Computed values

HgBe2Zn2STe4 (space group P1) by r2SCAN -> volume 25.2 Å³/atom
MgSc5Cu3Ni3 (space group Imm2) by PBEsol -> density of states within about 0.4 eV of the Fermi level 0.658 states/eV per atom
Ti2Ni3Si4 (space group P-3m1) by PBEsol -> density of states within about 0.2 eV of the Fermi level 0.435 states/eV per atom
BaCu2FeS4 (space group I-42m) by SevenNet-0 (machine-learned potential) -> elastic constant C44 11.66 GPa, Poisson's ratio (Hill average) 0.379, longitudinal speed of sound in a polycrystal 4.033 km/s, transverse speed of sound in a polycrystal 1.778 km/s, elastic Debye temperature 215.8 K